C6N3S2F4 (C2/c, #15) by r2SCAN+rVV10 -> mean atoms-in-molecules (AIM) basin volume for C 7.1 Å3, mean atoms-in-molecules (AIM) basin volume for N 15.5 Å3, mean atoms-in-molecules (AIM) basin volume for S 22.0 Å3, mean atoms-in-molecules (AIM) basin volume for F 14.1 Å3
CuCoHfSc (F-43m, #216) by DFT-r2SCAN -> mean atoms-in-molecules (AIM) basin volume for Sc 10.7 Å3, mean atoms-in-molecules (AIM) basin volume for Hf 15.5 Å3, mean atoms-in-molecules (AIM) basin volume for Co 20.0 Å3, mean atoms-in-molecules (AIM) basin volume for Cu 18.7 Å3
Ir3Co (Pm-3m, #221) by DFT-r2SCAN -> mean atoms-in-molecules (AIM) basin volume for Co 9.2 Å3, mean atoms-in-molecules (AIM) basin volume for Ir 15.0 Å3
ZrInAgSe3 (P2_1/m, #11) by r2SCAN+rVV10 -> mean atoms-in-molecules (AIM) basin volume for Ag 18.6 Å3, mean atoms-in-molecules (AIM) basin volume for In 27.2 Å3, mean atoms-in-molecules (AIM) basin volume for Zr 13.6 Å3, mean atoms-in-molecules (AIM) basin volume for Se 29.9 Å3
HfNiTe (Cmcm, #63) by r2SCAN+rVV10 -> mean atoms-in-molecules (AIM) basin volume for Ni 14.5 Å3, mean atoms-in-molecules (AIM) basin volume for Hf 14.1 Å3, mean atoms-in-molecules (AIM) basin volume for Te 34.6 Å3
C13H8F2N4S (C2/c, #15) by r2SCAN+rVV10 -> mean atoms-in-molecules (AIM) basin volume for C 10.1 Å3, mean atoms-in-molecules (AIM) basin volume for H 6.5 Å3, mean atoms-in-molecules (AIM) basin volume for N 11.7 Å3, mean atoms-in-molecules (AIM) basin volume for S 31.6 Å3, mean atoms-in-molecules (AIM) basin volume for F 15.8 Å3
Co3MnHf4 (Pmmm, #47) by DFT-r2SCAN -> mean atoms-in-molecules (AIM) basin volume for Hf 14.1 Å3, mean atoms-in-molecules (AIM) basin volume for Mn 17.0 Å3, mean atoms-in-molecules (AIM) basin volume for Co 17.6 Å3
CrAlNiO4 (P4_122, #91) by r2SCAN+U -> mean atoms-in-molecules (AIM) basin volume for Ni 8.3 Å3, mean atoms-in-molecules (AIM) basin volume for Al 3.7 Å3, mean atoms-in-molecules (AIM) basin volume for Cr 7.4 Å3, mean atoms-in-molecules (AIM) basin volume for O 12.2 Å3
Zn2Ir7Sr3 (R-3m, #166) by DFT-r2SCAN -> mean atoms-in-molecules (AIM) basin volume for Sr 16.1 Å3, mean atoms-in-molecules (AIM) basin volume for Ir 20.8 Å3, mean atoms-in-molecules (AIM) basin volume for Zn 12.3 Å3
NpRb3Sb2Te6 (C2/m, #12) by r2SCAN+rVV10 -> mean atoms-in-molecules (AIM) basin volume for Rb 30.1 Å3, mean atoms-in-molecules (AIM) basin volume for Np 24.5 Å3, mean atoms-in-molecules (AIM) basin volume for Sb 25.6 Å3, mean atoms-in-molecules (AIM) basin volume for Te 47.5 Å3
Al3La2Ge (Pmm2, #25) by DFT-r2SCAN -> mean atoms-in-molecules (AIM) basin volume for La 24.7 Å3, mean atoms-in-molecules (AIM) basin volume for Al 21.8 Å3, mean atoms-in-molecules (AIM) basin volume for Ge 33.0 Å3
TaSe3 (P21/m) by r2SCAN+rVV10 -> mean atoms-in-molecules (AIM) basin volume for Ta 12.9 Å3, mean atoms-in-molecules (AIM) basin volume for Se 24.8 Å3
Fe3OF5 (Pm) by r2SCAN+U -> mean atoms-in-molecules (AIM) basin volume for Fe 9.0 Å3, mean atoms-in-molecules (AIM) basin volume for O 14.1 Å3, mean atoms-in-molecules (AIM) basin volume for F 13.0 Å3
BiSb2Se4 (Cmcm, #63) by r2SCAN+rVV10 -> mean atoms-in-molecules (AIM) basin volume for Bi 27.0 Å3, mean atoms-in-molecules (AIM) basin volume for Sb 22.7 Å3, mean atoms-in-molecules (AIM) basin volume for Se 29.7 Å3
Ni4MgPrH4 (Pmn2_1, #31) by DFT-r2SCAN -> mean atoms-in-molecules (AIM) basin volume for Pr 18.3 Å3, mean atoms-in-molecules (AIM) basin volume for Mg 6.1 Å3, mean atoms-in-molecules (AIM) basin volume for Ni 14.2 Å3, mean atoms-in-molecules (AIM) basin volume for H 5.1 Å3
Mo2MnCsO8 (C2/m, #12) by r2SCAN+U -> mean atoms-in-molecules (AIM) basin volume for Cs 37.1 Å3, mean atoms-in-molecules (AIM) basin volume for Mn 7.8 Å3, mean atoms-in-molecules (AIM) basin volume for Mo 11.4 Å3, mean atoms-in-molecules (AIM) basin volume for O 17.9 Å3
IrMnCaSi2 (I-4m2, #119) by DFT-r2SCAN -> mean atoms-in-molecules (AIM) basin volume for Ca 12.6 Å3, mean atoms-in-molecules (AIM) basin volume for Mn 12.5 Å3, mean atoms-in-molecules (AIM) basin volume for Ir 24.2 Å3, mean atoms-in-molecules (AIM) basin volume for Si 16.7 Å3
Ta2SiC (P6_3/mmc, #194) by DFT-r2SCAN -> mean atoms-in-molecules (AIM) basin volume for Ta 12.8 Å3, mean atoms-in-molecules (AIM) basin volume for Si 18.0 Å3, mean atoms-in-molecules (AIM) basin volume for C 11.3 Å3
YAlGe (P-6m2) by DFT-r2SCAN -> mean atoms-in-molecules (AIM) basin volume for Y 16.8 Å3, mean atoms-in-molecules (AIM) basin volume for Al 13.3 Å3, mean atoms-in-molecules (AIM) basin volume for Ge 31.9 Å3
Ru4VSc3 (P4/mmm, #123) by DFT-r2SCAN -> mean atoms-in-molecules (AIM) basin volume for Sc 9.8 Å3, mean atoms-in-molecules (AIM) basin volume for V 9.8 Å3, mean atoms-in-molecules (AIM) basin volume for Ru 21.2 Å3
C16H20F12O4 (P-1) by r2SCAN+rVV10 -> mean atoms-in-molecules (AIM) basin volume for C 6.2 Å3, mean atoms-in-molecules (AIM) basin volume for H 6.4 Å3, mean atoms-in-molecules (AIM) basin volume for O 12.7 Å3, mean atoms-in-molecules (AIM) basin volume for F 14.6 Å3
6H-Ru2LuBa3O9 by DFT-r2SCAN -> mean atoms-in-molecules (AIM) basin volume for Ba 22.5 Å3, mean atoms-in-molecules (AIM) basin volume for Lu 11.2 Å3, mean atoms-in-molecules (AIM) basin volume for Ru 9.9 Å3, mean atoms-in-molecules (AIM) basin volume for O 12.9 Å3
Y3Pd2In4 (P-6) by DFT-r2SCAN -> mean atoms-in-molecules (AIM) basin volume for Y 16.6 Å3, mean atoms-in-molecules (AIM) basin volume for Pd 25.1 Å3, mean atoms-in-molecules (AIM) basin volume for In 26.4 Å3
IrNiCa2N2 (P4_2/mnm, #136) by DFT-r2SCAN -> mean atoms-in-molecules (AIM) basin volume for Ca 12.5 Å3, mean atoms-in-molecules (AIM) basin volume for Ni 16.7 Å3, mean atoms-in-molecules (AIM) basin volume for Ir 25.9 Å3, mean atoms-in-molecules (AIM) basin volume for N 12.9 Å3